In-Ga-Zn oxide (amorphous, 5:1:6 metal atomic ratio), Zn atom (bonded to 5 O; 2.78 Å from the defect) at an O vacancy holding one H (charge -1; as H on metal; the missing O was bonded to 1 In and 2 Zn; nearest metals Zn at 1.9 Å, Zn at 2.0 Å, In at 2.4 Å, In at 2.7 Å and Zn at 2.8 Å) by r2SCAN (remark: not checked against measurements; a learned potential made the glass; metals trap two of the electrons, and in HSE06 such forms are almost never as stable as charge +1; without the cell's charged background, about 0.2 eV higher per unit of positive charge; with the core hole its sign may differ) -> initial-state Zn 1s binding-energy shift (relative to its element's mean in the defect-free film) 0.44 eV, initial-state Zn 1s binding-energy shift (relative to the same atom without the defect) 0.35 eV
monoclinic ZrO₂ (P2₁/c, monoclinic), vacancy-Al pair (V(O)–Al(Zr)), net charge 0, electron spin 1/2, host O site with 3 bonds to Zr averaging 2.09 Å, symmetry close to C1 by PBEsol on HSE06 geometries -> net spin on all the Al atoms 0.05 electrons, net spin on all the O atoms 0.32 electrons, net spin on all the Zr atoms 0.63 electrons
O interstitial defect in amorphous Ga₂O₃, site-averaged value by HSE06 (remark: a learned potential made the glass; not checked against measurements; a lower hop is often missed) -> lowest single-hop barrier (charge -2, the spare oxide ion moves on) 0.98 eV
reaction Ni(acac)* + H* → Ni* + Hacac* on Al-terminated NiAl(100), Hacac: acetylacetone (enol), acac: acetylacetonate by RPBE//rev-vdW-DF2 (remark: the saddle is only one stage's, and another may be higher; DFT didn't follow the whole path; an earlier saddle may be higher) -> activation barrier from the separately adsorbed reactants 1.96 eV
gas-phase oxidative addition Rh(C2H4)Cp + SiHCl3 → RhH(SiCl3)(C2H4)Cp by PBE0-D3(BJ)//ωB97X-D3(BJ) (remark: the same calculation in ωB97M-V missed its lab check on activation energies) -> activation enthalpy at 298 K (from separated reactants, singlet path) -26.6 kJ/mol
gaseous CH3Br, name: bromomethane by G0W0@ωB97X-D3(BJ)//ωB97X-D3(BJ) (remark: not checked against measurements) -> binding energy of occupied level 4 (counted from the highest, with levels of like energy grouped) 22.1 eV, binding energy of occupied level 5 (counted from the highest, with levels of like energy grouped) 25.6 eV
reaction Ni(CH2CHCH2)(Cp)* → Ni(CH2CHCH)(Cp)* + H* on Si-terminated NiSi2(111) precovered with 5.2 CH2CHCH2 per nm², in-plane cell area 1.15 nm² by harmonic transition-state theory on RPBE//rev-vdW-DF2 (remark: the surface itself rearranges; the layer rearranges into a lower form than its reference; the layer has a lower arrangement that the search missed; counts from the reactant's rearranged layer; the top may be too high, as its layer is in a higher form than the reactant's; the search may have missed a lower arrangement of the layer; may be too fast, as any rise to the separated fragments isn't counted; the reactant is unbound in this method, so this means little) -> log10 of the forward rate constant in s⁻¹ (200 °C) -17.0, log10 of the forward rate constant in s⁻¹ (300 °C) -11.9, log10 of the forward rate constant in s⁻¹ (400 °C) -8.3
bare W(110), C atom (bonded to H and 2 C, and to W of the surface) of intact adsorbed ZrCp(NMe2)3, coverage 0.88 per nm² by PBEsol ΔSCF on r2SCAN+rVV10 geometries (remark: not checked against measurements; partly dissociated, with a bond stretched by over 18%) -> core-level C 1s binding-energy shift (relative to C bonded to H, 2 C and Zr in gaseous ZrCp(NMe2)3, after adding the adsorbate-free surface's work function) -0.95 eV
the reaction CH3OH* → CH3O* + H* on Mo(321) precovered with 1.2 C6H6 per nm², 1.67 nm² cell by harmonic transition-state theory on RPBE//rev-vdW-DF2 -> log10 of the forward rate constant in s⁻¹ (200 °C) 9.6, log10 of the forward rate constant in s⁻¹ (300 °C) 10.2, log10 of the forward rate constant in s⁻¹ (400 °C) 10.6, log10 of the backward rate constant in s⁻¹ (300 °C, per site at unit coverages) -5.4
GaN, Mn-Cd pair (Mn(Ga)–Cd(Ga)), charge -1, spin 2, about Cs symmetry, nucleus: Mn with 4 N at 1.87 to 2.01 Å, part of the defect and with the most spin by HSE06 (remark: transition-metal guests' couplings missed their lab check; the orbital term is left out, and may be large) -> principal ⁵⁵Mn hyperfine value (smallest in size) -67.3 MHz, principal ⁵⁵Mn hyperfine value (middle in size) -95.0 MHz, principal ⁵⁵Mn hyperfine value (largest in size) -141 MHz, core-polarization part of the isotropic ⁵⁵Mn hyperfine coupling -235 MHz
bare anatase TiO2(101), O atom (bonded to H and C; donating an H bond to O) of intact adsorbed hexafluoroacetylacetone (enol), coverage 0.86 per nm² by HSE06 ΔSCF on r2SCAN+rVV10 geometries (remark: not checked against measurements; at best metastable, as a reacted form is lower) -> core-level O 1s binding-energy shift (relative to O bonded to H and C in gaseous Hhfac) -2.07 eV
amorphous InGaO_x (In/Ga = 3/1), O atom (bonded to 3 In and 1 Ga; to 4 In without the defect; 3.63 Å from the defect) at interstitial H (charge -1; as a hydroxyl; nearest metals Ga at 2.4 Å, In at 2.4 Å, In at 2.5 Å, In at 2.7 Å and In at 3.5 Å) by HSE06 on r2SCAN geometries (remark: such values missed their lab check; a learned potential made the glass; metals trap two of the electrons, and in HSE06 such forms are almost never as stable as charge +1; includes a lasting rearrangement of the glass) -> quadrupole coupling C_Q of ¹⁷O 1.32 MHz
gaseous Ti(OtBu)4, name: tetrakis(tert-butoxo)titanium by ωB97M-V//ωB97X-D3(BJ) (remark: not checked against measurements) -> vertical ionization energy 9.07 eV, adiabatic ionization energy 8.36 eV, adiabatic electron affinity 0.64 eV, anion vertical detachment energy 1.40 eV
sapphire (Al₂O₃), Ir dopant on an Al site (Ir(Al)), charge state -3, total spin 1/2, approximate point group C1 by DD-PBE0 on HSE06 geometries (remark: this charge is never the stable one) -> net spin on all the Al atoms 0.05 electrons, net spin on all the Ir atoms 0.70 electrons, net spin on all the O atoms 0.24 electrons
HfZrO₄ (Pc, monoclinic), Y dopant on a Hf site (Y(Hf)), polar orthorhombic phase, Hf and Zr in alternate (001) planes, charge +1, spin 1, about C1 symmetry, nucleus: Hf with 7 O at 2.01 to 2.20 Å, 2.2 Å from the atom with the most spin by HSE06 (remark: a lower, rearranged state exists; the defect's images may have set the spin's place) -> net spin on the atom (in its Voronoi cell) -0.024 electrons, net s spin on the atom (in its PAW sphere) -0.001 electrons, net p spin on the atom (in its PAW sphere) -0.001 electrons, net d spin on the atom (in its PAW sphere) -0.023 electrons
the reaction TiCl4* + Al* → TiCl3* + AlCl* on Al-terminated Al3Ti(110) precovered with 17.1 Al per nm², 1.4 nm² cell by r2SCAN+rVV10//rev-vdW-DF2 (remark: the same calculation in rev-vdW-DF2 missed its lab check on clean surfaces' barriers; includes a transfer of charge that depends on the cell, and is probably overstated; the surface itself rearranges; the layer rearranges into a higher form than its reference, and a lower one may exist; the path may rise further; only an estimate, as no saddle converged) -> activation barrier from the separately adsorbed reactants 0.07 eV